Simulation summary

CaMgRh3Sr (R3m) | HSE06 | volume: 19.2 Å³ per atom
H6IrLiPb (F-43m) | TASK | electron band mass: 0.49 m_0
C2H6Zn (P21/c), P = 2 GPa | PET-OMat-S+D3(BJ) (machine-learned potential) (remark: without LO-TO splitting) | ω_max(Γ): 3082 cm⁻¹
Nb3VSi2C2 (P3m1) | r2SCAN | density of electronic states g(E) within roughly 0.2 eV on either side of the Fermi level: 0.357 states/eV per atom
CoCrPd2 (P4/mmm) | MS-PBEl | volume: 13.9 Å³ per atom
AgZn (P4/nmm) | LDA | theoretical E_gap: 0.00 eV [experiment: AgZn (phase not stated): band gap 0 eV (metallic, no gap)]
wurtzite BeO (P63mc) | PET-OMAD-S (machine-learned potential) | compression modulus: 209 GPa [experiment: bulk modulus 222.83 GPa (wurtzite, 298 K, isothermal, Hill average from single-crystal constants, ultrasonic pulse)]
AlBa2O6Ta (Fm-3m) | AM05 | ⟨ε∞⟩: 4.683 | long-wavelength refractive index n∞ averaged over polarisation directions: 2.164 | birefringence (ne − no): 0.000
Mo4TaW3 (Pmmm), +0.75% equibiaxial strain in (100) | PBEsol | density of electronic states g(E) within roughly 0.2 eV on either side of the Fermi level: 0.541 states/eV per atom | mean biaxial stress (tension positive): 4.183 GPa
CuLi2PS4 (I-4) | r2SCAN (remark: without LO-TO splitting) | ω_max(Γ): 511 cm⁻¹
MgSe (P42/mnm) | PBEsol (remark: without LO-TO splitting) | ω_max(Γ): 309 cm⁻¹
InNi2 (Fd-3m), with the lattice vectors of Cu2In | HSE06 | total magnetic moment per atom: 0.44 Bohr magnetons per atom
tetragonal LiO2Y | HSE06 | theoretical E_gap: 5.83 eV
RbSSeY (R3m) | LMBJ | electron band mass: 0.71 m_0
BePd2 (I4/mmm) | r2SCAN | E_f: -0.50 eV per atom
In2O3S3Si2 (P1), uniaxially strained by +2% along [001], zero transverse strain | HSE06 | average nearest-neighbor distance ⟨dNN⟩: 1.913 angstrom | minimum first-shell distance around Si: 1.631 angstrom | longest Si bond length in the first coordination shell: 1.648 angstrom